DFT results

O5 Sc2 Sr2 in C2/m, No. 12 by r2SCAN => modulus of elasticity in shear 46 GPa, Young's modulus (Y) 117 GPa
Cs2 I4 Sr1 in I4/mmm, No. 139 by r2SCAN => modulus of elasticity in shear 5 GPa, Young's modulus (Y) 12 GPa
Hf7 Te1 in Fm-3m, No. 225 by r2SCAN => modulus of elasticity in shear 50 GPa, Young's modulus (Y) 130 GPa
S1 Si2 in Cmcm, No. 63 by r2SCAN+D4 => modulus of elasticity in shear 28 GPa, Young's modulus (Y) 67 GPa
Mg1 O4 Ru1 in P2/c, No. 13 by r2SCAN => modulus of elasticity in shear 67 GPa, Young's modulus (Y) 174 GPa
Ba4Nb4O11 in P4/mmm by r2SCAN => modulus of elasticity in shear 88 GPa, Young's modulus (Y) 224 GPa
Li1 O6 Ta1 Te1 in R3, No. 146 by PBEsol => modulus of elasticity in shear 100 GPa, Young's modulus (Y) 233 GPa
Nb1 Si1 Y1 in P4/nmm, No. 129 by r2SCAN => modulus of elasticity in shear 55 GPa, Young's modulus (Y) 140 GPa
Fe1 Ga11 Se30 in P1, No. 1 by r2SCAN+rVV10 => modulus of elasticity in shear 15 GPa, Young's modulus (Y) 36 GPa
In7V8WO28 in C2 by r2SCAN => modulus of elasticity in shear 45 GPa, Young's modulus (Y) 123 GPa
Al3 Pd2 Sm1 in P6/mmm, No. 191 by r2SCAN => modulus of elasticity in shear 68 GPa, Young's modulus (Y) 172 GPa
Al2 O3 in Cc, No. 9 by r2SCAN+rVV10 => modulus of elasticity in shear 35 GPa, Young's modulus (Y) 92 GPa [experiment: Al2 O3 (R-3c): shear modulus 162 GPa (isotropic average); Al2 O3 (phase not stated): Young's modulus 400 GPa (bulk value)]